Task: estimate the r2SCAN result for a neutral Y-site vacancy in YScTl2Te4 (space group P2/m) (32-atom cell, μi = μi(pure element)).
Answer: defect formation enthalpy ΔHf 6.2 eV

Task: estimate the MACE-MPA-0 (machine-learned potential) result for a neutral Pd-site vacancy (site 4 of 5) in NbPd12Sn3 (space group P4/mmm) (32-atom cell, μi = μi(pure element)).
Answer: defect formation enthalpy ΔHf 1.7 eV

Task: estimate the r2SCAN result for a neutral Mo antisite on the Ge site (site 3 of 3) in Mo4Ge3Si5 (space group P4mm) (48-atom cell, μi = μi(pure element)).
Answer: defect formation enthalpy ΔHf 2.7 eV

Task: estimate the PET-OMat-S (machine-learned potential) result for a neutral In vacancy (next to 2 As and 2 Sb) in In4PAs2Sb (space group P1) (32-atom cell, from the pure elements).
Answer: defect formation enthalpy ΔHf 2.1 eV

Q: What does r²SCAN+SOC give for a neutral Al vacancy in YTaAl (space group P4/nmm) (24-atom cell, from the pure elements)?
A: The defect formation enthalpy ΔHf is 2.6 eV.

Q: What does r2SCAN give for a neutral Li-site vacancy in a sheet of LiH2N (48-atom cell, μi = μi(pure element))?
A: The defect formation enthalpy ΔHf is 3.4 eV.

Q: What does r²SCAN+rVV10 give for the neutral Ge self-interstitial in GeSb4S7 (space group P-3m1) (36-atom cell, μi = μi(pure element)) (remark: doubtful: it includes the strain energy of another functional's geometry)?
A: The defect formation enthalpy ΔHf is 1.9 eV.

Q: What does HSE06 give for a neutral vanadium antisite on the Cr site in VCr4Al (space group F-43m) (24-atom cell, μi = μi(pure element)) (remark: doubtful: it includes the strain energy of another functional's geometry)?
A: The defect formation enthalpy ΔHf is -1.1 eV.

Task: estimate the r2SCAN result for a neutral Sb antisite on the Ag site in BaPdAgSb2 (space group P4/nmm) (30-atom cell, μi = μi(pure element)).
Answer: defect formation enthalpy ΔHf 1.0 eV

Q: What does PBEsol give for a neutral Cu interstitial defect in Sn3Ge2Si3 (space group Pmm2) (32-atom cell, μi = μi(pure element))?
A: The defect formation enthalpy ΔHf is 1.2 eV.

Task: estimate the HSE06 result for a neutral In-site vacancy (site 5 of 5) in ScIn5N6 (space group P3m1) (36-atom cell, μi = μi(pure element)) (remark: doubtful: it includes the strain energy of another functional's geometry).
Answer: defect formation enthalpy ΔHf 6.7 eV

Task: estimate the r2SCAN result for a neutral Pt-site vacancy (site 3 of 4) in Mg2RuPt9 (space group P4/mmm) (24-atom cell, μi = μi(pure element)).
Answer: defect formation enthalpy ΔHf 1.7 eV

Task: estimate the OFR2 result for a neutral O interstitial defect in WGeSi (space group I4mm) (36-atom cell, μi = μi(pure element)) (remark: doubtful: it includes the strain energy of another functional's geometry).
Answer: defect formation enthalpy ΔHf 1.4 eV

Task: estimate the r²SCAN+D3(BJ) result for a neutral Sc-on-Zn antisite in ScPtZn (space group P31m) (27-atom cell, from the pure elements).
Answer: defect formation enthalpy ΔHf -0.3 eV

Task: estimate the r2SCAN result for a neutral Sr vacancy (5-fold site) in Sr5Sn3 (space group Fmmm) (32-atom cell, Sn-rich).
Answer: defect formation enthalpy ΔHf 1.3 eV

Q: What does PET-OMat-S (machine-learned potential) give for a neutral Pd vacancy (site 2 of 5) in MgSc3Pd12 (space group P4/mmm) (32-atom cell, from the pure elements)?
A: The defect formation enthalpy ΔHf is 1.4 eV.